First-principles data

With r2SCAN+D3(BJ), we obtain for Cu₂Sr₂O₅ (Pbam, No. 55) (under uniaxial strain of -2% in the [001] direction) a density of states N(E) averaged over approximately EF ± 0.4 eV of 0.355 states/eV per atom, a ΔE vs. the undeformed cell of 2.594 meV per atom and a σ_uniaxial (tensile > 0) of -3.662 GPa.

With AM05, we obtain for Al3In3P2N3Sb (Pmm2) (+0.5% biaxial strain in the (100) plane) a density of states N(E) averaged over approximately EF ± 0.4 eV of 0.250 states/eV per atom.

With GGA-PBEsol, we obtain for Co₂USi₂ (Fmmm, No. 69) ((001)-plane biaxial strain: +2%) a density of states N(E) averaged over approximately EF ± 0.4 eV of 1.500 states/eV per atom, a spin polarization P close to the Fermi level of 10.55 %, a largest local spin magnetic moment μ_spin of 1.325 μ_B, a ΔE vs. the undeformed cell of 2.369 meV per atom and a ⟨σ∥⟩ (tension positive) of 1.629 GPa.

Calculations on ordered Hf₂.₅Ti₀.₅C₂N (C2/m, No. 12) with BEEF-vdW yield a density of states N(E) averaged over approximately EF ± 0.4 eV of 0.179 states/eV per atom.

Calculations on Ni2Au3CuSn6 (P-31m) (P-31m order with 67% unlike pairs) with TASK yield a density of states N(E) averaged over approximately EF ± 0.4 eV of 0.359 states/eV per atom.

With r2SCAN+D3(BJ), we obtain for HfVPb3S10 (P3m1) (on the lattice of HfVSn3S10) a density of states N(E) averaged over approximately EF ± 0.4 eV of 0.235 states/eV per atom, a spin polarization P close to the Fermi level of 69.22 % and a largest local spin magnetic moment μ_spin of 1.480 μ_B.

With optPBE-vdW, we obtain for ordered Sc₄Pt₂CuZn₀.₅Cd₀.₅ (P2/m, No. 10) ((001)-plane biaxial strain: -2.4%) a density of states N(E) averaged over approximately EF ± 0.4 eV of 0.679 states/eV per atom.

With HSE, we obtain for Ru₆FeW (P4/mmm, No. 123) ([001]–[110] shear strain: +1.12%) (remark: not the ground state) a density of states N(E) averaged over approximately EF ± 0.4 eV of 0.836 states/eV per atom, a spin polarization P close to the Fermi level of -1.18 % and a largest local spin magnetic moment μ_spin of 3.421 μ_B.

Calculations on PtMo₅Nb₆ (Immm, No. 71) with GGA-PBEsol yield a density of states N(E) averaged over approximately EF ± 0.4 eV of 0.599 states/eV per atom.

With HSE, we obtain for In₃Ni₂Mn (P4/mmm, No. 123) (at a pressure of 3 GPa) a density of states N(E) averaged over approximately EF ± 0.4 eV of 0.293 states/eV per atom and a largest local spin magnetic moment μ_spin of 4.322 μ_B.

Calculations on PtPdFe₄B₄ (P4/m, No. 83) ((001)-layered antiferromagnetic order) with GGA-PBEsol yield a density of states N(E) averaged over approximately EF ± 0.4 eV of 0.875 states/eV per atom, a largest local spin magnetic moment μ_spin of 1.868 μ_B and an E − EFM (reference started ferromagnetic) of 58.37 meV per Fe atom.

With SOGGA11, we obtain for Pd₉ScMg₂ (R-3m, No. 166) (at a pressure of 16 GPa) a density of states N(E) averaged over approximately EF ± 0.4 eV of 0.591 states/eV per atom.

With WC, we obtain for Ag2SnBiTe4 (Cmmm) a density of states N(E) averaged over approximately EF ± 0.4 eV of 0.451 states/eV per atom.

With r²SCAN, we obtain for Fe10CoPt (P-1) a density of states N(E) averaged over approximately EF ± 0.4 eV of 0.453 states/eV per atom, a spin polarization P close to the Fermi level of -44.40 % and a largest local spin magnetic moment μ_spin of 2.923 μ_B.

With r2SCAN-L, we obtain for Pt2Al (Pnma) (+1% biaxial strain in the (100) plane) a density of states N(E) averaged over approximately EF ± 0.4 eV of 0.365 states/eV per atom.

Calculations on FePdCu2 (I-4m2) (spins parallel) with GGA-PBEsol yield a density of states N(E) averaged over approximately EF ± 0.4 eV of 0.802 states/eV per atom, a spin polarization P close to the Fermi level of -62.63 % and a largest local spin magnetic moment μ_spin of 2.897 μ_B.

Calculations on Zn₈NbTi₃ (P3m1, No. 156) with optPBE-vdW yield a density of states N(E) averaged over approximately EF ± 0.4 eV of 0.798 states/eV per atom, a spin polarization P close to the Fermi level of -12.55 % and a largest local spin magnetic moment μ_spin of 0.936 μ_B.

With OFR2, we obtain for GaW₃C₂ (P6₃/mmc, No. 194) (at a pressure of 8 GPa) a density of states N(E) averaged over approximately EF ± 0.4 eV of 0.600 states/eV per atom.

Calculations on Cu₂FeMnTe₄ (P-42m, No. 111) with GGA-PBEsol yield a density of states N(E) averaged over approximately EF ± 0.4 eV of 0.601 states/eV per atom and a largest local spin magnetic moment μ_spin of 3.203 μ_B.

With TPSS, we obtain for Mo3AlC2 (P63/mmc) (on the lattice of Mo3GaC2) a density of states N(E) averaged over approximately EF ± 0.4 eV of 0.713 states/eV per atom.

With mBEEF, we obtain for Al₃MnY₃SiGe (P-6, No. 174) ((10-11)-layered antiferromagnetic order) a density of states N(E) averaged over approximately EF ± 0.4 eV of 0.335 states/eV per atom and a largest local spin magnetic moment μ_spin of 3.209 μ_B.

With GGA-PBEsol, we obtain for Ir₇Nb₅ (Pmm2, No. 25) (under uniaxial strain of -2.4% in the [010] direction) a density of states N(E) averaged over approximately EF ± 0.4 eV of 0.796 states/eV per atom, a ΔE vs. the undeformed cell of 11.71 meV per atom and a σ_uniaxial (tensile > 0) of -10.36 GPa.

Calculations on Al₇NiCu₂Ru₄ (C2/m, No. 12) with HISS yield a density of states N(E) averaged over approximately EF ± 0.4 eV of 0.222 states/eV per atom.

With r²SCAN, we obtain for HfTa2TiO8 (P2/m) a density of states N(E) averaged over approximately EF ± 0.4 eV of 0.289 states/eV per atom, a spin polarization P close to the Fermi level of 69.88 % and a largest local spin magnetic moment μ_spin of 0.928 μ_B.

Calculations on MnMoAs (P4/nmm, No. 129) (under uniaxial strain of -3% in the [100] direction) with EV93 yield a density of states N(E) averaged over approximately EF ± 0.4 eV of 0.656 states/eV per atom and a largest local spin magnetic moment μ_spin of 3.203 μ_B.

With r²SCAN, we obtain for ordered Zr₀.₇₅Ti₀.₂₅Se (Fdd2, No. 43) ((100)-plane biaxial strain: -1.6%) a density of states N(E) averaged over approximately EF ± 0.4 eV of 0.480 states/eV per atom, a ΔE vs. the undeformed cell of 6.248 meV per atom and a ⟨σ∥⟩ (tension positive) of -3.317 GPa.

With r²SCAN, we obtain for Sb₂Ir₂O₇ (Fd-3m, No. 227) a density of states N(E) averaged over approximately EF ± 0.4 eV of 0.333 states/eV per atom.

With r2SCAN+rVV10, we obtain for InCo₂Sr₂ (Immm, No. 71) (spin-restricted) a density of states N(E) averaged over approximately EF ± 0.4 eV of 1.101 states/eV per atom and an energy relative to the ferromagnetically initialized state of 384.5 meV per Co atom.

With optB88-vdW, we obtain for Cu10AlIn (P-62m) a density of states N(E) averaged over approximately EF ± 0.4 eV of 0.278 states/eV per atom.

With HSEsol, we obtain for MoCrP₂ (P-6m2, No. 187) (P-6m2 site ordering, fraction of unlike pairs = 12%) a density of states N(E) averaged over approximately EF ± 0.4 eV of 0.329 states/eV per atom.

Calculations on Cd₅SnSeTe₅ (Pm, No. 6) (in the SnGe₅SeTe₅ lattice) with r²SCAN yield a density of states N(E) averaged over approximately EF ± 0.4 eV of 0.190 states/eV per atom.

Calculations on In₂GaFe₅ (P4/mmm, No. 123) (at a pressure of 20 GPa) with GGA-PBEsol (remark: doubtful: it relaxed to a cell whose proportions differ from the given one's by over 8%) yield a density of states N(E) averaged over approximately EF ± 0.4 eV of 1.069 states/eV per atom, a spin polarization P close to the Fermi level of -36.63 % and a largest local spin magnetic moment μ_spin of 2.546 μ_B.